Relaxed structures from a DFT study of C on Si's site near the interface of nitrided SiO2 on 4H-SiC(11-20)

They can include metastable forms and reference structures, such as a clean host or a free molecule. Learned potentials proposed many of the starting structures, and made any amorphous part.

A periodic cell (C69H4N12O60Si106, charge -2), relaxed in r2SCAN:
251
Lattice="10.6618 0 0 0 10.0772 0 0.2082 1.0451 27.3764" pbc="T T T"
Si 2.633 0.166 0.61
C 2.72 2.127 0.566
Si 0.944 2.877 0.646
Si 8.014 0.398 0.736
Si 9.948 5.381 0.693
Si 6.197 7.811 0.727
C 6.302 9.684 0.707
Si 6.263 2.848 0.793
Si 4.585 5.282 0.789
Si 0.933 7.837 0.779
N 1.003 9.601 0.849
N 7.85 2.148 0.908
N 0.874 4.64 0.853
N 6.21 4.602 0.9
N 4.621 7.035 0.906
N 10.006 7.133 0.898
C 0.037 2.122 2.133
C 8.93 4.662 2.126
C 3.617 9.654 2.129
Si 0.074 0.233 2.18
Si 5.375 0.257 2.212
C 5.344 2.141 2.248
Si 3.579 2.74 2.215
Si 8.907 2.772 2.185
C 3.58 4.637 2.223
Si 1.816 5.267 2.214
Si 7.16 5.278 2.211
C 1.872 7.148 2.22
C 7.203 7.166 2.16
Si 3.644 7.747 2.219
Si 8.978 7.794 2.192
C 8.96 9.695 2.157
Si 2.717 0.212 3.724
Si 8.067 0.242 3.746
C 2.69 2.112 3.728
Si 0.915 2.747 3.734
C 0.931 4.64 3.749
Si 9.818 5.278 3.74
C 0.936 9.681 3.739
C 6.283 9.685 3.732
C 8.06 2.146 3.75
Si 6.267 2.761 3.777
C 6.282 4.656 3.764
Si 4.491 5.269 3.776
C 4.514 7.17 3.768
C 9.826 7.179 3.751
Si 0.954 7.788 3.766
Si 6.295 7.793 3.755
Si 0.058 0.233 5.295
Si 5.392 0.231 5.289
C 0.046 2.127 5.274
C 5.378 2.128 5.292
Si 3.596 2.744 5.29
Si 8.934 2.756 5.301
C 3.6 4.634 5.291
C 8.934 4.645 5.274
Si 1.822 5.267 5.299
Si 7.16 5.278 5.309
C 1.837 7.164 5.288
C 7.171 7.172 5.291
Si 3.618 7.789 5.306
Si 8.946 7.794 5.303
C 3.612 9.679 5.264
C 8.943 9.683 5.275
C 2.713 2.124 6.819
C 8.045 2.132 6.826
Si 0.937 2.751 6.83
Si 6.268 2.756 6.842
C 0.936 4.639 6.822
C 6.27 4.645 6.833
Si 4.491 5.27 6.843
Si 9.824 5.277 6.833
C 4.5 7.165 6.829
C 9.828 7.17 6.823
Si 0.944 7.789 6.838
C 0.945 9.679 6.823
C 6.276 9.68 6.815
Si 2.721 10.307 6.829
Si 8.053 10.312 6.83
Si 6.276 7.791 6.853
C 8.943 9.681 8.348
C 5.38 2.131 8.359
C 10.711 2.126 8.355
Si 3.603 2.749 8.379
Si 8.935 2.757 8.38
C 3.6 4.637 8.359
C 8.933 4.642 8.356
Si 1.824 5.273 8.374
Si 7.158 5.277 8.388
C 1.834 7.166 8.351
C 7.161 7.167 8.387
Si 3.611 7.786 8.385
Si 8.939 7.79 8.386
C 3.614 9.676 8.351
Si 5.388 10.31 8.368
Si 10.72 10.308 8.383
C 2.712 2.111 9.904
C 8.043 2.134 9.902
Si 0.937 2.75 9.91
Si 6.268 2.754 9.915
C 0.928 4.635 9.891
C 6.27 4.651 9.911
Si 4.492 5.272 9.915
Si 9.813 5.287 9.913
C 4.497 7.163 9.901
C 9.826 7.173 9.891
Si 0.933 7.782 9.904
C 0.957 9.676 9.909
C 6.285 9.677 9.874
Si 2.732 10.29 9.917
Si 8.065 10.317 9.902
Si 6.27 7.795 9.962
C 5.395 2.099 11.429
C 10.712 2.133 11.435
C 3.606 4.609 11.415
C 8.904 4.646 11.44
Si 1.835 5.264 11.43
C 1.825 7.163 11.395
C 3.615 9.662 11.442
C 8.986 9.72 11.395
Si 5.417 10.246 11.439
Si 3.604 2.733 11.454
Si 8.917 2.747 11.471
Si 7.119 5.324 11.483
C 7.168 7.239 11.515
Si 3.633 7.745 11.495
Si 8.935 7.844 11.489
Si 10.738 10.313 11.466
Si 9.842 5.293 12.944
C 9.92 7.162 12.932
C 7.125 8.056 12.868
C 6.379 9.535 12.91
C 2.673 2.111 13.028
C 8.032 2.104 13.028
Si 0.905 2.724 13.006
Si 6.266 2.742 12.983
C 0.928 4.615 12.967
C 6.225 4.635 13.006
Si 4.438 5.309 12.985
C 4.38 7.081 12.979
Si 1.002 7.769 12.982
Si 8.099 10.219 12.98
Si 2.726 10.301 12.994
C 0.964 9.674 13.068
N 7.303 7.218 14.12
N 5.244 2.054 14.237
N 10.588 2.031 14.325
N 3.47 4.57 14.32
N 1.937 7.106 14.312
Si 8.905 7.865 14.325
Si 5.381 10.323 14.304
Si 3.664 2.823 14.447
Si 1.864 5.361 14.415
Si 7.18 5.475 14.369
Si 3.59 7.755 14.417
N 9.053 9.624 14.358
Si 8.982 2.785 14.506
C 8.951 4.699 14.513
C 3.664 9.63 14.46
Si 10.618 10.353 14.548
H 3.18 10.002 15.371
O 6.353 10.046 15.567
O 0.863 5.13 15.722
O 9.578 7.143 15.698
H 8.418 2.298 15.789
O 6.462 5.06 15.776
Si 9.929 5.545 15.861
O 4.148 7.292 15.906
O 3.177 2.464 15.998
O 0.476 9.933 16.085
O 4.156 4.667 17.111
Si 6.37 9.983 17.137
Si 5.733 5.074 17.184
Si 3.347 3.3 17.38
O 9.506 5.118 17.391
Si 4.598 7.585 17.406
O 5.107 9.108 17.633
O 7.746 9.311 17.603
Si 0.526 9.989 17.701
O 6.402 1.38 17.764
O 5.79 6.56 17.815
O 1.912 3.563 18.061
O 0.351 1.45 18.156
O 6.424 3.99 18.172
O 1.943 9.48 18.305
O 4.227 2.512 18.514
O 3.386 7.342 18.465
O 10.076 9.147 18.561
Si 5.84 2.57 18.663
Si 9.864 5.059 18.948
Si 0.935 2.682 18.991
Si 8.524 9.286 18.997
O 0.427 6.077 19.308
Si 2.735 8.522 19.337
O 10.326 3.581 19.422
O 7.893 8.047 19.827
O 8.623 5.507 19.913
O 8.278 10.599 19.938
O 3.941 9.316 20.069
O 6.332 2.362 20.184
O 1.79 2.192 20.281
O 1.787 7.926 20.521
Si 0.661 6.801 20.735
Si 8.44 6.875 20.772
Si 7.211 1.23 20.929
O 9.905 7.406 21.255
O 6.141 10.186 21.446
Si 4.562 9.801 21.464
Si 2.34 1.851 21.738
O 3.734 1.055 21.837
O 1.04 5.717 21.895
O 7.472 6.634 22.042
O 8.053 1.978 22.108
O 1.172 0.985 22.473
O 4.318 8.614 22.541
O 2.645 3.175 22.631
O 9.685 4.121 22.648
O 7.003 4.227 22.947
Si 8.327 3.283 23.03
Si 0.184 5.165 23.156
Si 6.844 5.807 23.294
O 5.305 6.319 23.553
Si 4.945 7.898 23.839
O 10.178 6.37 23.975
O 6.401 8.537 24.064
Si 1.024 10.851 24.067
Si 2.314 3.4 24.197
O 1.206 4.556 24.245
O 10.135 10.723 24.438
O 1.913 9.596 24.521
O 8.585 2.788 24.561
O 7.689 5.992 24.674
O 1.641 2.068 24.821
O 7.562 10.526 25.015
O 3.601 3.748 25.093
Si 9.1 6.662 25.122
O 4.007 8.229 25.13
O 8.891 8.263 25.056
Si 8.895 1.338 25.196
Si 7.435 8.938 25.21
Si 2.849 9.177 25.774
Si 4.04 3.991 26.63
O 9.54 6.121 26.581
O 6.908 8.4 26.63
O 3.393 10.495 26.612
O 9.168 1.321 26.78
O 5.594 3.472 26.832
H 0.416 3.615 26.781
O 4.113 5.62 26.847
O 1.882 8.37 26.789
H 5.968 11.075 27.194

A periodic cell (C69H4N12O60Si106, charge -2), relaxed in r2SCAN:
251
Lattice="10.6618 0 0 0 10.0772 0 0.2082 1.0451 27.3764" pbc="T T T"
Si 2.638 0.162 0.605
C 2.724 2.121 0.56
Si 0.948 2.869 0.642
Si 8.019 0.388 0.733
Si 9.954 5.376 0.684
Si 6.197 7.805 0.707
C 6.306 9.678 0.695
Si 6.267 2.84 0.782
N 0.879 4.633 0.844
Si 4.59 5.274 0.779
Si 0.941 7.83 0.77
N 1.008 9.594 0.843
N 7.855 2.139 0.9
N 6.215 4.593 0.886
N 4.623 7.027 0.894
N 10.014 7.127 0.886
C 0.043 2.114 2.129
C 8.937 4.654 2.116
C 7.21 7.157 2.131
C 3.623 9.646 2.121
Si 0.08 0.225 2.176
Si 5.38 0.25 2.201
C 5.35 2.133 2.238
Si 3.586 2.733 2.208
Si 8.913 2.764 2.179
C 3.586 4.629 2.214
Si 1.822 5.259 2.206
Si 7.167 5.27 2.195
C 1.879 7.14 2.21
Si 3.65 7.739 2.209
Si 8.985 7.785 2.179
C 8.967 9.687 2.151
Si 2.725 0.203 3.718
Si 8.073 0.232 3.74
C 2.697 2.103 3.723
C 8.068 2.136 3.744
Si 0.922 2.738 3.73
C 0.939 4.63 3.742
C 6.289 4.646 3.748
Si 9.826 5.269 3.731
C 9.837 7.17 3.737
Si 6.305 7.784 3.725
C 0.943 9.672 3.735
C 6.29 9.677 3.718
Si 6.274 2.753 3.767
Si 4.499 5.26 3.766
C 4.522 7.162 3.754
Si 0.963 7.779 3.757
C 7.184 7.161 5.244
Si 0.066 0.222 5.291
Si 5.4 0.224 5.278
C 0.055 2.117 5.272
C 5.386 2.119 5.281
Si 3.605 2.735 5.285
Si 8.942 2.745 5.296
C 3.609 4.625 5.284
C 8.944 4.635 5.267
Si 1.832 5.258 5.292
Si 7.168 5.268 5.292
C 1.849 7.155 5.278
Si 3.628 7.78 5.294
Si 8.957 7.782 5.287
C 3.619 9.67 5.259
C 8.951 9.672 5.27
C 2.721 2.116 6.818
C 8.054 2.119 6.822
Si 0.946 2.741 6.828
Si 6.275 2.742 6.833
C 0.947 4.629 6.82
C 6.281 4.63 6.815
Si 4.506 5.261 6.833
Si 9.834 5.265 6.827
C 4.517 7.157 6.812
C 9.849 7.157 6.807
Si 0.963 7.778 6.83
Si 6.294 7.781 6.797
C 0.954 9.668 6.822
C 6.284 9.671 6.799
Si 2.73 10.298 6.828
Si 8.061 10.299 6.827
C 5.384 2.105 8.348
C 1.87 7.156 8.34
C 7.179 7.158 8.29
C 10.72 2.115 8.357
Si 3.615 2.741 8.375
Si 8.939 2.741 8.378
C 3.614 4.629 8.356
C 8.944 4.629 8.354
Si 1.842 5.263 8.368
Si 7.165 5.271 8.371
Si 3.642 7.78 8.374
Si 8.958 7.769 8.363
C 3.616 9.67 8.357
C 8.953 9.665 8.351
Si 0.066 10.296 8.383
Si 5.396 10.287 8.362
C 2.722 2.121 9.915
C 8.044 2.106 9.9
Si 0.94 2.739 9.913
Si 6.263 2.728 9.902
C 0.949 4.627 9.894
C 6.265 4.603 9.88
Si 4.513 5.269 9.905
Si 9.828 5.267 9.909
C 4.534 7.162 9.895
C 9.905 7.158 9.864
Si 0.998 7.779 9.897
Si 6.332 7.753 9.898
C 0.965 9.67 9.921
C 6.282 9.651 9.872
Si 2.741 10.296 9.926
Si 8.05 10.285 9.907
C 7.3 7.075 11.216
C 5.385 2.098 11.435
C 10.704 2.106 11.438
C 8.933 4.597 11.439
C 3.627 4.658 11.442
Si 1.845 5.264 11.434
Si 7.169 5.311 11.395
C 1.892 7.169 11.43
Si 8.94 7.755 11.389
C 8.938 9.662 11.428
Si 8.913 2.718 11.462
Si 3.605 2.755 11.467
Si 3.711 7.783 11.49
C 3.62 9.68 11.469
Si 5.433 10.239 11.456
Si 10.707 10.283 11.475
Si 9.826 5.284 12.938
C 9.873 7.167 12.943
C 2.656 2.148 13.04
C 7.982 2.084 13.024
Si 0.879 2.724 13.007
Si 6.232 2.77 12.98
C 0.924 4.627 12.975
C 6.257 4.656 12.975
Si 4.522 5.355 12.995
Si 0.996 7.783 12.978
C 6.247 9.525 13.036
Si 8.001 10.233 12.981
Si 2.7 10.336 13.019
C 4.688 7.262 13.095
C 0.94 9.675 13.077
C 5.957 8.071 13.637
N 2.04 7.121 14.232
N 7.153 7.26 14.197
N 10.543 2.013 14.319
N 5.213 2.153 14.265
N 3.495 4.652 14.305
N 8.977 9.584 14.329
Si 1.88 5.399 14.398
Si 7.166 5.482 14.371
Si 8.816 7.834 14.358
Si 5.33 10.421 14.396
Si 8.942 2.771 14.506
Si 3.649 2.897 14.45
C 8.938 4.693 14.511
Si 3.652 7.859 14.5
C 3.607 9.721 14.522
Si 10.557 10.328 14.532
H 3.075 10.083 15.408
O 6.345 10.258 15.643
O 0.869 5.206 15.706
O 9.496 7.119 15.704
H 8.381 2.293 15.793
O 6.43 5 15.756
Si 9.917 5.53 15.858
O 3.136 2.555 15.997
O 4.074 7.315 15.989
O 0.392 9.91 16.079
O 4.154 4.715 17.142
Si 5.742 5.079 17.182
Si 6.385 10.031 17.192
Si 3.338 3.352 17.398
O 9.523 5.095 17.389
Si 4.63 7.598 17.457
O 7.769 9.341 17.606
O 5.137 9.121 17.654
Si 0.515 9.981 17.693
O 5.844 6.574 17.785
O 6.42 1.377 17.918
O 0.406 1.452 18.134
O 1.907 3.608 18.089
O 6.423 4.008 18.191
O 1.935 9.415 18.244
O 4.221 2.545 18.518
O 3.464 7.343 18.561
O 10.076 9.176 18.601
Si 5.829 2.609 18.726
Si 0.944 2.687 18.997
Si 9.868 5.051 18.952
Si 8.52 9.315 19.019
O 0.43 6.068 19.314
Si 2.729 8.536 19.346
O 10.319 3.567 19.427
O 7.885 8.066 19.832
O 8.619 5.517 19.896
O 8.263 10.627 19.958
O 3.88 9.413 20.07
O 1.802 2.187 20.28
O 6.315 2.432 20.255
O 1.771 7.942 20.521
Si 0.656 6.805 20.738
Si 8.432 6.881 20.764
Si 7.196 1.263 20.95
O 9.897 7.408 21.248
O 6.122 10.211 21.436
Si 4.541 9.836 21.47
Si 2.332 1.866 21.75
O 3.734 1.087 21.894
O 1.038 5.728 21.901
O 7.465 6.631 22.03
O 8.054 1.981 22.134
O 1.161 0.993 22.469
O 4.312 8.614 22.511
O 2.61 3.204 22.629
O 9.684 4.132 22.657
Si 8.328 3.293 23.048
O 7.001 4.233 22.957
Si 0.182 5.179 23.164
Si 6.839 5.814 23.29
O 5.301 6.329 23.54
Si 4.942 7.909 23.817
O 10.171 6.391 23.967
O 6.399 8.553 24.032
Si 1.012 10.858 24.064
Si 2.299 3.413 24.203
O 1.199 4.579 24.262
O 10.123 10.726 24.426
O 1.905 9.605 24.516
O 8.589 2.803 24.578
O 7.684 6.009 24.669
O 1.624 2.079 24.816
O 8.884 8.279 25.05
O 7.552 10.539 25.005
O 3.597 3.743 25.087
Si 9.095 6.678 25.119
O 4.005 8.242 25.107
Si 8.891 1.342 25.195
Si 7.424 8.949 25.19
Si 2.849 9.183 25.762
Si 4.043 3.984 26.624
O 9.54 6.126 26.571
O 6.884 8.401 26.599
O 3.395 10.498 26.601
O 9.172 1.306 26.776
O 5.597 3.465 26.821
H 0.417 3.606 26.779
O 4.115 5.613 26.837
O 1.889 8.368 26.778
H 5.976 11.074 27.182

A periodic cell (C69H4N12O60Si106, charge -1, net moment 1 μB), relaxed in r2SCAN:
251
Lattice="10.6618 0 0 0 10.0772 0 0.2082 1.0451 27.3764" pbc="T T T"
Si 2.638 0.165 0.605
C 2.725 2.123 0.563
Si 0.949 2.872 0.641
Si 8.019 0.391 0.731
Si 9.954 5.378 0.682
Si 6.198 7.807 0.708
C 6.306 9.681 0.699
Si 6.268 2.843 0.782
N 0.879 4.635 0.848
Si 4.59 5.277 0.779
Si 0.94 7.833 0.771
N 1.009 9.597 0.849
N 7.855 2.142 0.904
N 6.215 4.596 0.89
N 4.624 7.029 0.901
N 10.014 7.129 0.891
C 0.044 2.117 2.132
C 8.938 4.657 2.119
C 7.209 7.16 2.137
C 3.623 9.649 2.126
Si 0.08 0.228 2.175
Si 5.38 0.253 2.202
C 5.35 2.136 2.241
Si 3.586 2.735 2.207
Si 8.914 2.767 2.178
C 3.586 4.632 2.217
Si 1.823 5.262 2.205
Si 7.167 5.273 2.195
C 1.879 7.143 2.214
Si 3.649 7.742 2.21
Si 8.984 7.788 2.179
C 8.967 9.69 2.155
Si 2.724 0.207 3.717
Si 8.074 0.236 3.738
C 2.698 2.106 3.727
C 8.068 2.139 3.747
Si 0.922 2.741 3.728
C 0.94 4.633 3.746
Si 9.826 5.271 3.729
C 9.837 7.172 3.741
Si 6.305 7.787 3.725
C 0.944 9.675 3.739
C 6.291 9.679 3.724
Si 6.275 2.755 3.765
C 6.29 4.648 3.752
Si 4.499 5.263 3.765
C 4.522 7.164 3.761
Si 0.963 7.782 3.756
Si 0.066 0.225 5.289
Si 5.4 0.226 5.277
C 0.055 2.12 5.276
C 5.386 2.121 5.285
Si 3.605 2.738 5.282
Si 8.943 2.748 5.294
C 3.61 4.628 5.289
C 8.945 4.637 5.27
Si 1.832 5.26 5.29
Si 7.169 5.27 5.29
C 1.849 7.158 5.283
C 7.184 7.163 5.251
Si 3.628 7.783 5.295
Si 8.957 7.785 5.285
C 3.62 9.673 5.264
C 8.951 9.675 5.274
C 2.722 2.119 6.822
C 8.055 2.121 6.826
Si 0.946 2.743 6.825
Si 6.275 2.745 6.83
C 0.948 4.631 6.823
C 6.281 4.632 6.819
Si 4.506 5.263 6.831
Si 9.835 5.267 6.823
C 4.517 7.159 6.821
C 9.849 7.159 6.811
Si 0.962 7.781 6.827
Si 6.294 7.783 6.797
C 0.955 9.671 6.827
C 6.284 9.672 6.807
Si 2.73 10.301 6.824
Si 8.061 10.302 6.824
C 1.868 7.158 8.346
C 7.178 7.159 8.299
C 5.384 2.109 8.352
C 10.721 2.118 8.361
Si 3.615 2.745 8.372
Si 8.941 2.744 8.374
C 3.615 4.633 8.362
C 8.945 4.631 8.357
Si 1.842 5.264 8.365
Si 7.167 5.27 8.367
Si 3.638 7.781 8.374
Si 8.959 7.771 8.359
C 3.617 9.673 8.363
C 8.952 9.666 8.355
Si 0.064 10.299 8.379
Si 5.397 10.293 8.36
C 2.722 2.127 9.921
C 8.045 2.109 9.902
Si 0.939 2.742 9.911
Si 6.266 2.729 9.897
C 0.951 4.63 9.898
C 6.266 4.605 9.884
Si 4.513 5.269 9.904
Si 9.83 5.266 9.905
C 4.532 7.163 9.908
C 9.901 7.158 9.87
Si 0.996 7.781 9.892
Si 6.334 7.753 9.895
C 0.961 9.672 9.925
C 6.284 9.655 9.882
Si 2.735 10.304 9.92
Si 8.055 10.29 9.9
C 7.289 7.082 11.238
C 5.388 2.094 11.439
C 10.705 2.109 11.441
C 8.934 4.598 11.441
Si 1.845 5.262 11.434
Si 7.172 5.307 11.39
C 1.891 7.169 11.434
Si 8.942 7.756 11.386
C 8.936 9.664 11.432
Si 5.414 10.24 11.444
Si 8.915 2.719 11.457
Si 3.605 2.756 11.47
C 3.632 4.665 11.451
Si 3.7 7.796 11.483
C 3.611 9.684 11.469
Si 10.708 10.289 11.475
Si 9.826 5.28 12.939
C 9.873 7.165 12.947
C 2.658 2.147 13.048
C 7.983 2.08 13.025
Si 0.878 2.722 13.01
Si 6.24 2.767 12.974
C 0.924 4.624 12.977
C 6.259 4.652 12.978
Si 4.524 5.34 13.007
Si 0.99 7.787 12.972
C 6.251 9.506 13.032
Si 8.023 10.234 12.99
Si 2.699 10.336 13.017
C 4.709 7.274 13.116
C 0.941 9.676 13.083
C 6.095 7.97 13.366
N 2.041 7.112 14.225
N 7.143 7.269 14.158
N 10.542 2.015 14.323
N 5.221 2.145 14.266
N 3.495 4.65 14.312
N 8.983 9.587 14.336
Si 1.872 5.385 14.402
Si 7.165 5.464 14.376
Si 8.828 7.843 14.357
Si 5.328 10.448 14.394
Si 8.941 2.767 14.511
Si 3.645 2.894 14.461
C 8.933 4.692 14.511
Si 3.602 7.848 14.514
C 3.622 9.71 14.517
Si 10.566 10.332 14.548
H 3.099 10.079 15.408
O 6.321 10.143 15.624
O 0.856 5.222 15.704
O 9.457 7.113 15.706
H 8.374 2.289 15.793
O 6.423 5.038 15.762
Si 9.902 5.528 15.871
O 3.144 2.552 16.002
O 4.134 7.358 15.976
O 0.403 9.905 16.081
O 4.15 4.72 17.135
Si 5.736 5.093 17.197
Si 6.387 10.029 17.194
Si 3.34 3.354 17.409
O 9.512 5.09 17.392
Si 4.632 7.618 17.479
O 7.773 9.349 17.604
O 5.139 9.138 17.692
Si 0.517 9.983 17.704
O 6.425 1.418 17.823
O 5.838 6.586 17.8
O 0.4 1.457 18.124
O 1.904 3.604 18.085
O 6.426 4.02 18.189
O 1.938 9.425 18.248
O 4.231 2.545 18.512
O 3.441 7.348 18.541
O 10.077 9.169 18.593
Si 5.841 2.608 18.706
Si 0.941 2.685 19.002
Si 9.858 5.046 18.962
Si 8.522 9.304 19.022
O 0.419 6.066 19.311
O 10.313 3.562 19.423
Si 2.72 8.536 19.356
O 7.88 8.051 19.817
O 8.607 5.508 19.898
O 8.263 10.616 19.954
O 3.881 9.394 20.079
O 6.326 2.403 20.224
O 1.802 2.181 20.276
O 1.758 7.937 20.518
Si 0.645 6.8 20.74
Si 8.421 6.875 20.768
Si 7.2 1.249 20.954
O 9.886 7.406 21.244
O 6.123 10.199 21.435
Si 4.541 9.828 21.479
Si 2.334 1.864 21.752
O 3.738 1.088 21.882
O 1.03 5.721 21.896
O 7.452 6.629 22.029
O 8.05 1.98 22.13
O 1.165 0.987 22.468
O 4.307 8.614 22.523
O 2.611 3.203 22.626
O 9.68 4.127 22.654
Si 8.323 3.291 23.049
O 6.997 4.23 22.955
Si 0.177 5.173 23.165
Si 6.833 5.81 23.295
O 5.296 6.325 23.548
Si 4.94 7.905 23.826
O 10.168 6.386 23.966
O 6.398 8.549 24.037
Si 1.014 10.855 24.064
Si 2.3 3.412 24.201
O 1.196 4.574 24.26
O 10.125 10.726 24.426
O 1.906 9.603 24.519
O 8.586 2.799 24.578
O 7.683 6.004 24.669
O 1.628 2.076 24.816
O 7.553 10.537 25.011
O 3.596 3.745 25.088
Si 9.094 6.674 25.119
O 4.007 8.24 25.118
O 8.884 8.275 25.052
Si 8.892 1.34 25.196
Si 7.426 8.946 25.192
Si 2.849 9.183 25.765
Si 4.043 3.986 26.623
O 9.539 6.125 26.573
O 6.888 8.399 26.605
O 3.395 10.497 26.607
O 9.174 1.309 26.779
O 5.597 3.466 26.825
H 0.416 3.607 26.781
O 4.115 5.615 26.841
O 1.89 8.369 26.784
H 5.975 11.076 27.186
